Simulation summary

When interstitial Li in amorphous Ta2N (atom relaxed after insertion at the largest voids, unweighted mean over sites) is calculated with RPBE on r2SCAN geometries (remark: not checked against measurements; a learned potential made the glass; the glass settled further at some sites), the E_sol (ref. bulk Li) is -0.16 eV.
When CoCp(CO)2 adsorbed on hydroxylated anatase TiO2(001), with 4.7 terminal OH per nm² (coverage 0.78 per nm², intact) is calculated with r2SCAN+rVV10 (remark: not checked against measurements; the real surface's reconstruction is left out), the adsorption energy, negative when adsorption is favourable is -0.81 eV.
We ran r2SCAN+rVV10 on non-polar orthorhombic HfO2 (space group Pbcn) (on a (001) polar-phase template at -2% epitaxial strain, each phase in its own minimum-energy orientation) (remark: not checked against measurements) and found that its min(apc, bpc, cpc) is 4.918 Å, its intermediate axis length of the pseudocubic unit cell is 5.126 Å and its length of the longest pseudocubic cell edge is 5.727 Å.
We ran rev-vdW-DF2 on adsorbed H2O on Al/Ni-terminated NiAl(110) and found that its ΔE_ZPE upon adsorption is 0.07 eV, its net Bader charge of the adsorbate is -0.10 e, its Δφ on adsorption at 0.94 nm² per adsorbate is -0.65 eV and its maximum harmonic vibrational wavenumber of the adsorbate is 3584 cm⁻¹.